crystal	system	functional	remark	mean static dielectric constant ε0	static dielectric constant ε0 in the a direction	εb(0)	static εr along c
Al/F co-doped CaTiO3 perovskite (1 Al replacing Ti and 1 F replacing O per 8 f.u.)	lowest arrangement found, stress-free, space group P1, pseudocubic axes a ≤ b ≤ c, single domain at 0 K and fixed strain	LDA	the same calculation in r2SCAN+rVV10 missed its lab check; the cell is polar, so this may be a frozen ferroelectric's response; r2SCAN+rVV10 overestimates undoped CaTiO3's permittivity	107	79.8	105	136